First-principles data

Calculations on the initial uptake of MoO2Cl2 after the inhibitor butanal (100 Pa; a full layer wherever it stays) on bare molybdenum(110) versus amorphous TiO2, OH coverage 4.1 nm⁻² (p_precursor = 10 Pa) with transition-state theory on rev-vdW-DF2//r²SCAN+rVV10 (no better than guessing on published processes) (remark: this method missed its lab check on sticking probabilities; first steps on ideal surfaces, not a film's selectivity; one patch of a glass that a learned potential made; the limits are for a further step that takes 1 s or no time; this approach missed its lab check on selectivity; uptake on Mo(110) is rough; uptake on TiO2 is rough) yield a lower limit of log10 of the uptake-rate ratio Mo(110)/TiO2 at 550 °C of -10.9 and an upper bound for the uptake rate on Mo(110) relative to that on TiO2, as log10, at 550 °C of -9.2.